{"formula": "a free-standing (-111) film of 5 cation layers cut from monoclinic (P21/c) ZrO2", "case": "with 6 H2O taken up on each face per 44 Å² cell", "xc": "r2SCAN on r2SCAN+rVV10 geometries", "remark": "the same calculation in r2SCAN+rVV10 missed its lab check", "surface energy γ (mean of both faces, relative to the crystal and free H2O at 0 K) [J/m^2]": -0.86, "E_ads per H₂O on the clean slab (negative if exothermic) [eV]": -0.925}
{"formula": "substrate-free Hf₀.₅Zr₀.₅O₂ film 6 cation layers thick, cut parallel to the (110) plane of the tetragonal P42/nmc crystal", "case": "indexed on a 3.6 × 3.6 × 5.2 Å cell, Hf and Zr in alternate planes, with 1 HF taken up on each face per 26 Å² cell", "xc": "LDA on r2SCAN+rVV10 geometries", "remark": "not checked against measurements; it may have no barrier to the lower form; only metastable", "surface energy γ (mean of both faces, relative to the crystal and free HF at 0 K) [J/m^2]": 0.52, "E_form from bulk monoclinic P21/c and free molecular HF at 0 K [meV per cation]": 227.4, "E_ads per HF on the clean slab (negative if exothermic) [eV]": -2.726}
{"formula": "substrate-free HfO₂ film 5 cation layers thick, cut parallel to the (1̄01) plane of the monoclinic P21/c crystal", "case": "bare", "xc": "r2SCAN+rVV10", "remark": "not checked against measurements", "surface energy γ (mean of both faces) [J/m^2]": 1.85, "relative energy ΔE referenced to monoclinic P21/c bulk [meV per cation]": 801.2, "magnitude of the vacuum-level step across the film [eV]": 0.00}